DFT results

According to r2SCAN+D3(BJ), C4H4BI3N2 [P-1, No. 2] has a formation enthalpy of -0.16 eV atom⁻¹. According to GAM, ZrHf2SiS8 [P-42m, No. 111] has a formation enthalpy of -0.75 eV atom⁻¹. At the DFT-r2SCAN level, lithium rhodium oxide (Li2RhO3) [Immm, No. 71] shows a formation enthalpy of -1.61 eV atom⁻¹. According to DFT-HSE06, TaAu3 [Fm-3m] has a formation enthalpy of 0.05 eV atom⁻¹. According to DFT-PBEsol, calcium lithium phosphide (CaLi4P2) [R-3m, No. 166] has a formation enthalpy of -0.86 eV atom⁻¹. At the DFT-HSE06 level, TiHf3Se7Te [P3m1, No. 156] (remark: doubtful: it includes the strain energy of another functional's geometry) shows a formation enthalpy of -1.42 eV atom⁻¹. At the DFT-r2SCAN level, Co4SSe2Te [C222, No. 21] shows a formation enthalpy of -0.09 eV atom⁻¹. At the DFT-r2SCAN level, silver copper fluoride (AgCuF6) [P312, No. 149] shows a formation enthalpy of -1.34 eV atom⁻¹. At the DFT-PBEsol level, SnPTe3 [P-1, No. 2] shows a formation enthalpy of 0.00 eV atom⁻¹. According to DFT-PBEsol, Rh5AgP [P4/mmm] has a formation enthalpy of -0.09 eV atom⁻¹. At the r2SCAN+rVV10 level, intermetallic CaIr2Sn7 [I4/mmm, No. 139] shows a formation enthalpy of -0.31 eV atom⁻¹. At the DFT-r2SCAN level, LuYSi2O7 [C2, No. 5] shows a formation enthalpy of -3.54 eV atom⁻¹.